The etch step *Ga + *NH + HF(g) + NH3(g) → *Ga-F + *NH-H + NH3(g) (HF splitting its H-F bond over Ga and NH, with NH3 as the proton's relay) on GaN(10-10), with one NH2 on each top Ga and one H on each top N (0.99 nm² cell) was studied in HSE06-D3(BJ)//r2SCAN+rVV10 (remark: not checked against measurements; other bonds change too), where its relative energy of the separated products (separated reactants = 0) equals 0.07 eV, its reaction energy from separated reactants to adsorbed products equals -0.72 eV and its desorption energy of the gas-phase product equals 0.79 eV. the reaction Si2H6* → 2 SiH3* on Si-terminated TaSi2(10-12) precovered with 7.9 Br per nm² (1.53 nm² cell) was studied in optB88-vdW//rev-vdW-DF2 (remark: not checked against measurements; the surface itself rearranges; it may split as it lands; an adsorbed state may be short-lived; the layer has a lower arrangement that the search missed; may include a further rebuilding of the surface), where its reaction energy with each species adsorbed separately equals 1.47 eV. the reaction AlH(CH3)2* → Al(CH3)2* + H* on Al-terminated RuAl(100) precovered with 5.6 Cl per nm² (1.07 nm² cell) was studied in optB88-vdW//rev-vdW-DF2 (remark: this method puts whole depositions too far uphill; the search may have missed a lower arrangement of the layer), where its reaction energy with each species adsorbed separately equals -0.01 eV. The reaction Ta-N + H2 → Ta-H + H-N of one molecule with one Ta-N bond in amorphous-phase Ta3N5 (at one 2.01 Å bond picked as typical, with the attacked Ta bonded to 6 N, and the leaving N to 4 Ta at angles of 87°, 94° and 152° to the bond) was studied in rev-vdW-DF2 on r2SCAN+rVV10 geometries (remark: the same calculation in r2SCAN+rVV10 missed its lab check on reaction energies; a learned potential made the glass; other bonds change too; the search is unsure in glasses with a metal; the attacked bond doesn't fully break), where its E(product) − E(empty glass) − E(free molecule) equals 1.17 eV. Within rev-vdW-DF2, the reaction Hf(CH3O)(MeCp)* → Hf(CH3O)* + (MeCp)* on Hf/N-terminated HfN(100) (remark: this method puts whole depositions too far uphill) is found to have a reaction energy with each species adsorbed separately of 1.45 eV. Within RPBE//rev-vdW-DF2, Ti(CH3)Cl* dissociation into TiCl* and CH3* on the Si/Ti-terminated Ti5Si3(0001) surface (remark: this method puts whole depositions too far uphill; the program warned about an electronic state) is found to have a reaction energy with each species adsorbed separately of -0.45 eV. Within RPBE//rev-vdW-DF2, the dissociation of adsorbed CCOH into adsorbed CCO and H on Ir(100) (remark: not checked against measurements) is found to have a reaction energy with each species adsorbed separately of -0.52 eV. The reaction Si-CH3 + HBr → Si-Br + CH4 of one molecule with one Si-CH3 bond in organosilicate glass (SiCOH) with one methyl group to three Si (modelled as Si30C10O55H30) (at one 1.83 Å bond picked as typical, with the attacked Si bonded to 3 O and 1 C, and the leaving C to 3 H and 1 Si at angles of 110°, 111° and 111° to the bond) was studied in r2SCAN+rVV10 (remark: this method missed its lab check on reaction energies; the glass is a bond-switching model), where its reaction energy (relative to the gas-phase molecule and pristine glass, by-product in the gas phase, negative if exothermic) equals -0.93 eV. Within RPBE//rev-vdW-DF2, the reaction ZrI4* + AlH2* → AlH2I* + ZrI3* on Al-terminated D023-ZrAl3(110) (remark: this method puts whole depositions too far uphill) is found to have a reaction energy with each species adsorbed separately of -0.19 eV. Within RPBE//rev-vdW-DF2, the reaction Ti(N(CH3)2)2Cl2* → Ti(CH3NCH2)(N(CH3)2)Cl2* + H* on Si-terminated C49-TiSi2(021) (axes a < c < b) (remark: this method puts whole depositions too far uphill) is found to have a reaction energy with each species adsorbed separately of 0.13 eV. the step with initial state cyclo[CCHCH(O)CHCH]* and final state CHCCHCHCHO* on Pt (111) was studied in optB88-vdW//rev-vdW-DF2 (remark: not checked against measurements), where its reaction energy with each species adsorbed separately equals -0.55 eV. the reaction Al(N(CH3)2)3* + Ni(tmeda)Cl2* → Al(N(CH3)2)3Cl* + Ni(tmeda)Cl* on Al-terminated Ni2Al3(10-11) (tmeda: tetramethylethylenediamine) was studied in rev-vdW-DF2 (remark: this method puts whole depositions too far uphill), where its reaction energy with each species adsorbed separately equals -0.25 eV. Within rev-vdW-DF2 on r2SCAN+rVV10 geometries, the reaction Si-O + HCl → Si-Cl + H-O of one molecule with one Si-O bond in glassy SiO2 of low density (lowest found in a search over such bonds) (remark: the same calculation in r2SCAN+rVV10 missed its lab check on reaction energies; the glass is a bond-switching model) is found to have an E(product) − E(empty glass) − E(free molecule) of -0.08 eV. Within RPBE//rev-vdW-DF2, CH3OH* dissociation to CH3* + OH* on NiAl(100)-Al (remark: not checked against measurements) is found to have a reaction energy with each species adsorbed separately of -2.23 eV. The reaction SiH3* → SiH2* + H* (further dissociation; following SiH3(NiPr2) → SiH3* + NiPr2*; the grafted Si is bonded to one Ge of the surface) on bare Ge(100), with buckled dimers (p(2×2)) (1.28 nm² cell) was studied in RPBE//r2SCAN+rVV10 (remark: not checked against measurements), where its reaction energy to the product, at the best site found equals 0.04 eV. Within rev-vdW-DF2 on r2SCAN+rVV10 geometries, the reaction P-O + H2S → P-SH + H-O of one molecule with one P-O bond in borophosphosilicate glass with three B and two P to 14 Si (modelled as Si28B6P4O75) (at one 1.58 Å bond picked for a low transition state, with the attacked P bonded to 4 O, and the leaving O to 1 P and 1 Si at an angle of 131° to the bond) (remark: the same calculation in r2SCAN+rVV10 missed its lab check on reaction energies; the glass is a bond-switching model) is found to have an E(product) − E(empty glass) − E(free molecule) of 0.15 eV. Within r2SCAN+rVV10//rev-vdW-DF2, the step with initial state cyclo[C(O)CHCHCHCHCH]* and final state CHCHCHCHCHCO* on Rh (100) (remark: not checked against measurements) is found to have a reaction energy with each species adsorbed separately of 0.18 eV. the reaction CH3CHCH2* → CH3CHCH* + H* on Al/Cu-terminated θ-CuAl2(101) was studied in optB88-vdW//rev-vdW-DF2 (remark: not checked against measurements), where its reaction energy with each species adsorbed separately equals -0.17 eV. the Si2H6* → 2 SiH3* reaction on silicon-terminated Mo3Si(110) carrying a 3.0 nm⁻² CO precoverage (1.35 nm² cell) was studied in r2SCAN+rVV10//rev-vdW-DF2 (remark: not checked against measurements; an adsorbate has partly split), where its reaction energy with each species adsorbed separately equals -0.84 eV. Within RPBE//rev-vdW-DF2, the dissociation of adsorbed HCHO into adsorbed CH2 and O on CO-precovered Ru(0001) (9.8 CO per nm²) (1.02 nm² cell) (remark: not checked against measurements) is found to have a reaction energy with each species adsorbed separately of -0.47 eV. The reaction Se-Se + CH3OH → Se-OCH3 + H-Se of one molecule with one Se-Se bond in amorphous-phase GeSe2 (at one 2.38 Å bond picked for a low transition state, with the attacked Se bonded to 1 Ge and 1 Se, and the leaving Se to 1 Ge and 1 Se at an angle of 96° to the bond) was studied in r2SCAN on r2SCAN+rVV10 geometries (remark: the same calculation in r2SCAN+rVV10 missed its lab check on reaction energies; a learned potential made the glass; counted from a lower form of the glass), where its E(product) − E(empty glass) − E(free molecule) equals 1.26 eV. The reaction B(C2H5)3(g) + NH2* → NH(B(C2H5)2)* + C2H6(g) (exchange with a surface group; the two bonds swap partners) at a surface Al atom on AlN(0001) surface, elsewhere covered by H (H on three top atoms in four, a neighbouring Al bears H, 1.00 nm² cell) was studied in HSE06-D3(BJ)//r2SCAN+rVV10 (remark: not checked against measurements; the surface rearranged as it relaxed), where its ΔE from infinitely separated reactants to infinitely separated products equals -1.53 eV, its reaction energy from isolated reactants to adsorbed products (before desorption) equals -1.75 eV and its desorption energy of the gas-phase product equals 0.22 eV. Within rev-vdW-DF2, the reaction MoO(acac)2(OH)* → MoO2(acac)2* + H* on Mo(321) (acac: acetylacetonate) (remark: this method puts whole depositions too far uphill) is found to have a reaction energy with each species adsorbed separately of -0.25 eV. the reaction SiBr2I2* → SiBrI2* + Br* on Si-terminated Mo5Si3(110) was studied in r2SCAN+rVV10//rev-vdW-DF2 (remark: not checked against measurements), where its reaction energy with each species adsorbed separately equals -0.32 eV. Within RPBE//r2SCAN+rVV10, the reaction SiHCl2* → SiHCl* + Cl* (decomposition of an adsorbed fragment; the group's Cl moves to a surface Si atom that is bonded to its site, and its Si atom bonds to a surface Si atom that is bonded to its site) at neighbouring atoms of two dimers in one row (Si-SiHCl2 and Si-H) on clean Si(001)-(2×1) apart from the reaction site (2.36 nm² cell) (remark: not checked against measurements; the reference surface isn't in its lowest form; the reference surface relaxed to a lower form) is found to have a reaction energy ΔE of 0.22 eV and a reaction energy to the product, at the best site found of -0.78 eV. The etch step (*Sb)2(*SbH)GaCl → the surface without it + GaCl(g) (GaCl leaving; once the site has reacted with 1 HCl) on bare GaSb(110) surface (1.58 nm² cell) was studied in r2SCAN+rVV10 (remark: not checked against measurements; it's only for a move to another site), where its E_rxn to the adsorbed product state equals 1.07 eV. AlH(CH3)Cl* → Al(CH3)Cl* + H* on η2-CuAl(001) (Al/Cu-terminated, axis convention b < c < a) was studied in r2SCAN+rVV10//rev-vdW-DF2 (remark: this method puts whole depositions too far uphill), where its reaction energy with each species adsorbed separately equals 0.48 eV. The reaction TiCl3* → TiCl2* + Cl* (further dissociation; following TiCl4 → TiCl3* + Cl*; the grafted Ti is bonded to two O of the surface) on bare ZrO2(-111) in the monoclinic phase (1.33 nm² cell) was studied in rev-vdW-DF2//r2SCAN+rVV10 (remark: not checked against measurements), where its reaction energy ΔE equals -0.08 eV. Within r2SCAN+rVV10//rev-vdW-DF2, the elementary step *MoF2 → *MoF + *F on tetragonal-phase MoSi2(110) with mixed Mo/Si termination (remark: this method puts whole depositions too far uphill) is found to have a reaction energy with each species adsorbed separately of 0.55 eV. Within rev-vdW-DF2//r2SCAN+rVV10, the reaction O-Ti(OiPr)3* + O → O-Ti(OiPr)2(OCMe2)* + OH (hydrogen abstraction by a radical; following O-H* + Ti(OiPr)4 → O-Ti(OiPr)3* + iPrOH; the grafted Ti is bonded to one O and one OH of the surface) on hydroxylated anatase TiO2(001) with 4.7 terminal OH/nm² (1.28 nm² cell) (remark: not checked against measurements; its electronic state is in doubt) is found to have a reaction energy after desorption of the gaseous product, relative to the separated reactants of -1.74 eV. The reaction Si-O + H2 → Si-H + H-O of one molecule with one Si-O bond in a-SiOₓ (x = 1.5, Si44O66 model) (lowest found in a search over such bonds) was studied in PBE0-D3(BJ) on r2SCAN+rVV10 geometries (remark: the same calculation in r2SCAN+rVV10 missed its lab check on reaction energies; the glass is a bond-switching model), where its E(product) − E(empty glass) − E(free molecule) equals 0.52 eV. the reaction Si3H8* → SiH3SiHSiH3* + H* on Ni/Si-terminated NiSi(111) precovered with 1.9 (EtCp) per nm² (1.54 nm² cell) was studied in r2SCAN+rVV10//rev-vdW-DF2 (remark: not checked against measurements), where its reaction energy with each species adsorbed separately equals -1.33 eV.